Computed values

AlAg2NaBr6 in Fm-3m, no. 225 was studied in r2SCAN meta-GGA, where its calculated smallest direct gap equals 1.385 eV.
CsBiS2 in R3m was studied in PET-OMat-S (machine-learned potential) (remark: without LO-TO splitting), where its highest zone-center phonon frequency equals 242 cm⁻¹.
Within HSE06+D3(BJ), C14H16N2Se6 in P-1, no. 2 (pressure: 4 GPa) is found to have a calculated smallest direct gap of 1.611 eV.
Within BEEF-vdW, SnSi7C2Ge6 in R3m, no. 160 ((0001) biaxial strain, ε = +1.6%) is found to have a volume of 20.4 Å³ per atom.
Pt6CrY in P4/mmm, no. 123 was studied in DFT-LDA (remark: doubtful), where its magnetocrystalline anisotropy (positive for an easy axis) equals 0.071 meV/atom and its magnetocrystalline anisotropy per volume (positive for an easy axis) equals 0.743 MJ/m³.
SnGe4Se2Te3 in R3m, no. 160 was studied in PET-MAD-S 1.6 (machine-learned potential) (remark: doubtful: it relaxed to a cell whose proportions differ from the given one's by over 8%; without LO-TO splitting), where its highest zone-center phonon frequency equals 196 cm⁻¹.
Ni4Au3 in C2/m, no. 12 (ferromagnetic) was studied in TM, where its net magnetic moment equals 0.30 μB per atom.
Na2BrI in P4/mmm was studied in DFT (PBEsol), where its density equals 3.555 g/cm³, its mean distance to the nearest neighbour equals 3.085 Å, its lattice constant a equals 4.375 Å, its lattice constant c equals 6.169 Å and its shortest distance from Na to another atom equals 3.085 Å.
Within HSE06 hybrid DFT, Pb4CdS3Se2 in I4/mmm, no. 139 is found to have a calculated band gap of 1.32 eV.
PtNiCo2La2 in Pmma, no. 51 (Pmma chemical order, 100% hetero-pairs) was studied in r2SCAN meta-GGA, where its net magnetic moment equals 0.50 μB per atom.
Within rVV10, C10H2CuF12O4 in P-1, no. 2 is found to have a largest spin moment on one atom of 0.591 μB.
Mn3CoGa4 in P4/mmm was studied in r2SCAN-L, where its net magnetic moment equals 0.93 μB per atom.
Within HSE06+D3(BJ), Au2ClF3 in C2, no. 5 (shear strain of +3.6% between the [001] and [010] directions) is found to have a calculated band gap of 0.48 eV.
Within WC, Zn3Cd2Mg3O8 in Cm, no. 8 (pressure: 6 GPa) is found to have a mean electron effective mass of 0.21 electron masses.
Within CHGNet 0.3.0 (machine-learned potential), A15 AuV3 in Pm-3n, no. 223 (uniaxial strain ∥ [001]: -0.5%) is found to have an energy relative to the unstrained cell of 0.117 meV/atom and a uniaxial stress, positive in tension of -0.554 GPa.
Within rVV10, CAl4Br6O in R3m, no. 160 is found to have a lowest optical phonon at the zone centre (negative if imaginary) of -82.01 cm⁻¹.